Task: estimate the r2SCAN result for an O atom (of a hydroxyl; neighbours In at 2.23 Å (which has 5 O), In at 2.28 Å (6 O), In at 2.52 Å (6 O); H at 0.974 Å; 0.97 Å from the defect) at interstitial H (charge +1; as a hydroxyl; nearest metals In at 2.4 Å, In at 2.6 Å, Ga at 2.9 Å, In at 3.0 Å and Ga at 3.1 Å) in amorphous InGaZnO4 (remark: such values missed their lab check; a learned potential made the glass).
Answer: ¹⁷O quadrupolar coupling constant C_Q -6.12 MHz and quadrupolar asymmetry 0.80

Q: What does optB88-vdW//r²SCAN+rVV10 give for the reaction OH* + PhSH → SPh* + H2O (PhSH = benzenethiol) on methylated amorphous SiO$_{2}$ with 2.8 Si-CH$_{3}$/nm² and 1.4 OH/nm² (model of SiOCH) (1.45 nm² cell) (remark: not checked against measurements; one patch of a glass that a learned potential made; the slab may have a lower form)?
A: The energy of the adsorbed products relative to the separated reactants is 0.01 eV, the reaction energy between isolated reactants and isolated products is 0.40 eV, the net reaction energy with reactants and products at infinite separation and the surface annealed is 0.17 eV and the E$_{des}$ of the gaseous product is 0.39 eV.

Q: What does one-shot HSE06 on r²SCAN+rVV10 orbitals and geometries give for an unsupported 7-cation-layer HfO$_{2}$ (011) slab cleaved from the monoclinic P21/c phase (bare) (remark: not checked against measurements)?
A: The E$_{surf}$ (mean of both faces) is 1.76 J m-2 and the E$_{rel}$ (reference: bulk monoclinic P21/c) is 586.5 meV per cation.

Task: estimate the ωB97M-V//ωB97X-D3(BJ) result for the gas-phase ion-pair formation e⁻ + MoCpCl(CO) → MoCl(CO)⁺ + Cp⁻ + e⁻ (remark: not checked against measurements).
Answer: minimum energy thermochemically required for the reaction at 0 K 9.91 eV

Q: What does optB88-vdW//rev-vdW-DF2 give for the reaction between adsorbed CH and one oxygen adatom giving adsorbed OH and a carbon adatom on the (10-15) face of ruthenium (remark: not checked against measurements)?
A: The reaction energy at infinite separation of the adsorbed species is 0.40 eV.

Q: What does r²SCAN on HSE06 geometries give for the aluminum-iron pair (Al$_\text{Si}$–Fe$_\text{i}$) in silicon (Si) (charge +1, spin 2, about Cs symmetry, nucleus: Si with 3 Si at 2.35 to 2.40 Å, 1 Al at 2.51 Å and 1 Fe at 2.61 Å, 2.61 Å from the atom with the most spin, mean of 2 alike)?
A: The Voronoi spin population of the atom is 0.094 electrons.

Task: estimate the rev-vdW-DF2 result for the reaction Ir(cod)(Cp)* → Ir(Cp)* + cod* on Ir(211) (cod: 1,5-cyclooctadiene) (remark: this method puts whole depositions too far uphill).
Answer: reaction energy at infinite separation of the adsorbed species -3.52 eV

Task: estimate the optB88-vdW//r²SCAN+rVV10 result for the reaction HfCp(NMe2)3 → Hf(C5H5)(NMe2)2* + NMe2* (HfCp(NMe2)3 = (cyclopentadienyl)tris(dimethylamido)hafnium) at a full inhibitor layer of CF3COOH (bound by CF3COOH → C2O2F3* + ½ H2; 6.1 per nm²), less one molecule per cell, on bare Cu(111) slab (1.48 nm² cell) (remark: not checked against measurements; a surface atom is drawn up, over an unknown barrier; from a constrained structure, not a true saddle; the adsorbed precursor is ionized, so this holds only at about one per cell; the inhibitors move aside, over an unknown barrier).
Answer: activation barrier from the adsorbed state 1.42 eV

Task: estimate the HSE06 result for near-interface Ge_Ga with added H in a-SiO$_{2}$/a-InGaZnO$_{4}$ (model 2) (4.1 Å into the amorphous InGaZnO4 from interface 1) (remark: one site in one model).
Answer: net spin polarization N↑ − N↓ in charge state +2 0.00 μB

Task: estimate the harmonic transition-state theory on rev-vdW-DF2 result for the reaction MoCp(CO)2* → Mo(CO)2* + (Cp)* on Mo(110) precovered with 11.4 O per nm² (1.75 nm² cell) (remark: this method missed its lab check on clean surfaces' barriers; the layer has a lower arrangement that the search missed; the barrier may be far too high, as the path may not begin at the reactant's lowest pose).
Answer: log10(k$_{1}$/s⁻¹), forward step, T = 200 °C -27.8, log10(k$_{1}$/s⁻¹), forward step, T = 300 °C -20.3 and log10(k$_{1}$/s⁻¹), forward step, T = 400 °C -14.9

Q: What does LAK on r²SCAN geometries give for an In atom (neighbours O at 2.05, 2.08 and 2.20 Å; nearest metal Zn at 3.00 Å; 1.89 Å from the defect) with the most spin in its sphere at an O vacancy (charge +1; the missing O was bonded to 2 In and 2 Zn; nearest metals In at 1.9 Å, Zn at 2.1 Å, In at 2.4 Å, Zn at 2.5 Å and Zn at 3.5 Å) in amorphous In-Ga-Zn-O (In:Ga:Zn = 2:1:3) (remark: not checked against measurements; a learned potential made the glass; the isotropic part lacks core polarization; this form is never the stable one in HSE06)?
A: The isotropic hyperfine parameter a for In-115 is 3119 MHz, the principal value of A(¹¹⁵In) with the smallest magnitude is 3023 MHz, the ¹¹⁵In hyperfine coupling tensor principal component (intermediate in magnitude) is 3024 MHz and the ¹¹⁵In HFCC (largest-magnitude principal component) is 3311 MHz.

Task: estimate the HSE06 result for interstitial O in a stack of monoclinic HfO2(010) between W(110) electrodes with 5.6 more O per nm² (3.5 Å inside the electrode from interface 1, 9.4×10¹³ per cm²) (remark: one site in one model).
Answer: atoms-in-molecules (AIM) net charge on the oxygen atom -1.36 e

Q: What does PW6B95-D3(BJ)//ωB97X-D3(BJ) give for an intermediate of the gas-phase ligand exchange MoOF4 + AlCl3 → MoOClF3 + AlCl2F (singlet, with both the old and the new bonds) (remark: not checked against measurements)?
A: The relative enthalpy at 298 K (vs. separated reactants) is -107.4 kJ mol⁻¹.

Task: estimate the HSE06 result for a tin-for-zirconium substitution (Sn$_\text{Zr}$) in monoclinic zirconia (neutral).
Answer: Sn self-force constant along the softest principal axis 19.2 eV/Å², middle eigenvalue of the on-site force-constant matrix of Sn 24.2 eV/Å² and largest eigenvalue of the on-site force-constant matrix of Sn 25.0 eV/Å²

Task: estimate the PBEsol result for a 6-atom Pt cluster on TiN(111), with a full layer of NH in the places of the next N (unreacted with the surface) (remark: the same calculation in r2SCAN+rVV10 missed its lab check; a lower flat form between the capping groups may have been missed; a larger cell may hold a lower, longer shape; an idealized termination).
Answer: energy of the heaped or upright form less the flat-lying form -1.08 eV

Q: What does PBE0-D3(BJ)//ωB97X-D3(BJ) give for the gas-phase oxidative addition Rh(hfac)(CO) + NH3 → RhH(hfac)(NH2)(CO) (hfac: hexafluoroacetylacetonate) (remark: the same calculation in ωB97M-V missed its lab check on activation energies)?
A: The ΔH‡(298 K) relative to separated reactants on the singlet surface is -12.3 kJ mol⁻¹.

Q: What does HSE06-D3(BJ)//r²SCAN+rVV10 give for the reaction [C5H7O2]* + HfCp2Me2 → Me* + [C5H7O2]Hf(C5H5)2Me (HfCp2Me2 = bis(cyclopentadienyl)dimethylhafnium) at a full inhibitor layer of acetylacetone (enol) (bound by Hacac + NH2* → C5H7O2* + NH3; 3.4 per nm²), less one molecule per cell, on amorphous Si3N4 with 4.3 NH2 and 4.3 NH per nm² (1.16 nm² cell) (remark: not checked against measurements; from a constrained structure, not a true saddle; its edge-sharing tetrahedra may be unusually reactive; one patch of a glass that a learned potential made; the slab has a lower form)?
A: The apparent activation energy relative to the separated reactants is 3.77 eV and the activation barrier from the adsorbed state is 4.57 eV.

Q: What does DD-PBE0 on HSE06 geometries give for a nickel-for-silicon substitution (Ni$_\text{Si}$) in 4H-silicon carbide [P6$_{3}$mc] (4H polytype, charge 0, spin 1, on the hexagonal site of Si, about Cs symmetry, nucleus: Si with 4 C at 1.87 to 1.89 Å, 3.11 Å from the atom with the most spin, mean of 2 alike) (remark: the isotropic part lacks core polarization)?
A: The ²⁹Si isotropic hyperfine coupling constant is -7.41 MHz and the anisotropic part b of the silicon-29 hyperfine interaction (where A∥ = a + 2b) is -0.81 MHz.

Q: What does transition-state theory on rev-vdW-DF2//r²SCAN+rVV10 give for the reaction PH2* + H* → PH* + H2(g) (elimination from an adsorbed fragment; the group's H leaves with the other site's H, and its P atom bonds to that site) at neighbouring atoms of two dimers in one row (Ge-PH2 and Ge-H) on otherwise H-passivated Si(001)-2×1 surface (2.36 nm² cell) (remark: not checked against measurements; a spin crossing wasn't calculated)?
A: The log10 of the rate coefficient for crossing the barrier, in s⁻¹, at 400 °C is 0.3, the log10 of the rate coefficient for crossing the barrier, in s⁻¹, at 600 °C is 3.7, the log10 of the rate coefficient for crossing the barrier, in s⁻¹, at 800 °C is 5.9 and the log10 of the rate coefficient for crossing the barrier, in s⁻¹, at 1000 °C is 7.4.